Computed values

- clean (111) surface of copper, reaction Zr(NMe2)4 → Zr(NMe2)3* + NMe2* (Zr(NMe2)4 = tetrakis(dimethylamido)zirconium) at a full inhibitor layer of acetic acid (bound by AcOH → C2H3O2* + ½ H2; 6.7 per nm²), less one molecule per cell,, cell footprint 1.48 nm², gas pressure set to 10 Pa: transition-state theory on rev-vdW-DF2//r2SCAN+rVV10 (remark: not checked against measurements; a higher saddle may lie on the way; the inhibitors move aside, over an unknown barrier; the product can fall back, so it assumes a further step that takes 1 s; the top may be a constrained point on the way into the layer; with estimated vibrations) log10(r_net / s⁻¹) per site at 150 °C, competing reactions neglected -7.6, log10(r_net / s⁻¹) per site at 250 °C, competing reactions neglected -9.5, log10(r_net / s⁻¹) per site at 350 °C, competing reactions neglected -10.7
- amorphous SiO2 with 4.1 Si-CH3 per nm², reaction RuO4 → RuO4 (which only trades O with the surface, and is left with no bond to it), 1.45 nm² cell, gas at 10 Pa: transition-state theory on rev-vdW-DF2//r2SCAN+rVV10 (remark: this method missed its lab check on sticking probabilities; a lower path may exist; a lower, reacted state exists; a product has no bond to the surface, and might desorb; may include the release of crowding strain; one patch of a glass that a learned potential made; other bonds change too; the saddle may be that of another motion; the slab may have a lower form; with estimated vibrations) log10(r_net / s⁻¹) per site at 150 °C, competing reactions neglected -23.7, log10(r_net / s⁻¹) per site at 250 °C, competing reactions neglected -19.2, log10(r_net / s⁻¹) per site at 350 °C, competing reactions neglected -16.0, log10(r_net / s⁻¹) per site at 450 °C, competing reactions neglected -13.7
- clean (110) surface of tungsten, reaction [CHO2]* + Hf(NMe2)4 → NMe2* + [CHO2]Hf(NMe2)3* (Hf(NMe2)4 = tetrakis(dimethylamido)hafnium) at a full inhibitor layer of HCOOH (bound by HCOOH → CHO2* + ½ H2; 7.4 per nm²), cell footprint 1.48 nm², gas pressure set to 10 Pa: transition-state theory on optB88-vdW//r2SCAN+rVV10 (remark: not checked against measurements; from a constrained structure, not a true saddle; the final products' energy is unknown; with estimated vibrations) log10(r_net / s⁻¹) per site at 150 °C, competing reactions neglected -53.2, log10(r_net / s⁻¹) per site at 250 °C, competing reactions neglected -44.3, log10(r_net / s⁻¹) per site at 350 °C, competing reactions neglected -38.3
- amorphous Al2O3 with 7.2 OH per nm², reaction MoF6 → MoF5* + F* at a full inhibitor layer of butylphosphonic acid (bound by BuPO3H2 + OH* → PC4H10O3* + H2O; 5.4 per nm²), less one molecule per cell,, 1.11 nm² cell, gas at 10 Pa: transition-state theory on rev-vdW-DF2//r2SCAN+rVV10 (remark: not checked against measurements; a higher saddle may lie on the way; an unconfirmed saddle; one patch of a glass that a learned potential made; the product can fall back, so it assumes a further step that takes 1 s; the reference layer relaxed to a lower form; the slab has a lower form; with estimated vibrations) log10(r_net / s⁻¹) per site at 250 °C, competing reactions neglected -7.9, log10(r_net / s⁻¹) per site at 400 °C, competing reactions neglected -7.3, log10(r_net / s⁻¹) per site at 550 °C, competing reactions neglected -8.2